Calculated properties

ωB97X-D3(BJ) gives the TS for the abstraction WOCl4 + CH3 → WOCl3 + CH3Cl in the gas phase (along the doublet reaction coordinate) an imaginary-mode wavenumber (magnitude) of 378 cm^-1, a W···C separation in the additional bonding contact between the reactants of 4.10 angstrom, a W-C MBO (additional reactant–reactant bond) of 0.15, a Σq_Hirshfeld (atoms of reactant 1) of -0.08 e and a fragment spin population of reactant 1 of 0.28.
ωB97X-D3(BJ) predicts that the transition state of the gas-phase ligand exchange Cu(iPr-amd) + SiH2Cl2 → CuCl + SiH2ClN(C(CH3)(NCH(CH3)2))(CH(CH3)2) (singlet path; iPr-amd: N,N'-diisopropylacetamidinate) has an imaginary-mode wavenumber (magnitude) of 95 cm^-1, a Cu···Si separation in the additional bonding contact between the reactants of 2.35 angstrom, a Cu-Si MBO (additional reactant–reactant bond) of 0.51, a Cu···H separation in the additional bonding contact between the reactants of 1.57 angstrom, a Cu-H MBO (additional reactant–reactant bond) of 0.41 and a Σq_Hirshfeld (atoms of reactant 1) of 0.12 e.
ωB97X-D3(BJ) gives the gas-phase ligand-exchange TS for TaBr5 + AlH3 → TaHBr4 + AlH2Br (reaction step 2 of 2 on the singlet potential energy surface) an imaginary-mode wavenumber (magnitude) of 142 cm^-1, a Ta···Al separation in the additional bonding contact between the reactants of 3.12 angstrom, a Ta-Al MBO (additional reactant–reactant bond) of 0.20, a Br···Al separation in the additional bonding contact between the reactants of 2.77 angstrom, a Br-Al MBO (additional reactant–reactant bond) of 0.30 and a Σq_Hirshfeld (atoms of reactant 1) of 0.10 e.
ωB97X-D3(BJ) predicts that the transition state of the gas-phase reaction CoCp(CO)2 + SiH(NH2)3 → CoH(CO)2 + Si(NH2)3(cyclo[CHCHCHCHCH]) (triplet path; second reactant: a molecular model of a hydride on nitride; surface modeled: silicon nitride) (remark: another of the model's groups binds in the highest saddle, which may lie too low) has an imaginary-mode wavenumber (magnitude) of 55 cm^-1, a Co···N separation in the additional bonding contact between the reactants of 2.14 angstrom, a Co-N MBO (additional reactant–reactant bond) of 0.36, a Co···Si separation in the additional bonding contact between the reactants of 2.58 angstrom, a Co-Si MBO (additional reactant–reactant bond) of 0.24 and a C···Si separation in the additional bonding contact between the reactants of 2.68 angstrom.
ωB97X-D3(BJ) predicts that the saddle point for the gas-phase InCl3 + SiHCl3 → In(SiCl3)Cl2 + HCl silylation reaction (on the S = 0 spin surface) has an imaginary-mode wavenumber (magnitude) of 1126 cm^-1 and a Σq_Hirshfeld (atoms of reactant 1) of -0.05 e.
ωB97X-D3(BJ) gives the transition state of the gas-phase protolysis Rh(C2H4)2Cp + N2H4 → Rh(NH2NH)(C2H4)2 + CpH (on the S = 0 spin surface) an imaginary-mode wavenumber (magnitude) of 803 cm^-1 and a Σq_Hirshfeld (atoms of reactant 1) of 0.04 e.
ωB97X-D3(BJ) predicts that the gas-phase ligand-exchange TS for BBr3 + AlH3 → BHBr2 + AlH2Br (reaction step 2 of 2 on the singlet potential energy surface) has an imaginary-mode wavenumber (magnitude) of 21 cm^-1, a B···Al separation in the additional bonding contact between the reactants of 2.78 angstrom, a B-Al MBO (additional reactant–reactant bond) of 0.13 and a Σq_Hirshfeld (atoms of reactant 1) of -0.07 e.
ωB97X-D3(BJ) predicts that the transition state of the gas-phase oxidative addition Rh(MeCp) + Si2H6 → Rh(MeCp)(SiH3)2 (step 2 of 2 on the triplet surface) has an imaginary-mode wavenumber (magnitude) of 151 cm^-1, a Rh···H separation in the additional bonding contact between the reactants of 1.73 angstrom, a Rh-H MBO (additional reactant–reactant bond) of 0.37, a Σq_Hirshfeld (atoms of reactant 1) of 0.12 e and a fragment spin population of reactant 1 of 1.76.